We ran G0W0@ωB97X-D3(BJ)//ωB97X-D3(BJ) on gaseous InCl2(NC4H8) (name: dichloro(pyrrolidino)indium) (remark: not checked against measurements) and found that its binding energy of occupied level 8, counted from the highest, with levels of like energy grouped is 12.6 eV, its binding energy of occupied level 9, counted from the highest, with levels of like energy grouped is 12.7 eV, its binding energy of occupied level 10, counted from the highest, with levels of like energy grouped is 13.5 eV, its binding energy of occupied level 11, counted from the highest, with levels of like energy grouped is 14.1 eV, its binding energy of occupied level 12, counted from the highest, with levels of like energy grouped is 14.7 eV and its binding energy of occupied level 13, counted from the highest, with levels of like energy grouped is 15.2 eV.
We ran G0W0@ωB97X-D3(BJ)//ωB97X-D3(BJ) on gaseous ZnF(OH) (name: fluoro(hydroxo)zinc) (remark: not checked against measurements) and found that its binding energy of occupied level 8, counted from the highest, with levels of like energy grouped is 30.5 eV and its binding energy of occupied level 9, counted from the highest, with levels of like energy grouped is 35.0 eV.
We ran G0W0@ωB97X-D3(BJ)//ωB97X-D3(BJ) on gaseous ZnMe(SiH3) (name: methyl(silyl)zinc) (remark: not checked against measurements) and found that its binding energy of occupied level 8, counted from the highest, with levels of like energy grouped is 21.8 eV.
When gaseous SbH2(vinyl) (name: dihydrido(vinyl)antimony) is calculated with G0W0@ωB97X-D3(BJ)//ωB97X-D3(BJ) (remark: not checked against measurements), the binding energy of occupied level 8, counted from the highest, with levels of like energy grouped is 19.4 eV and the binding energy of occupied level 9, counted from the highest, with levels of like energy grouped is 24.4 eV.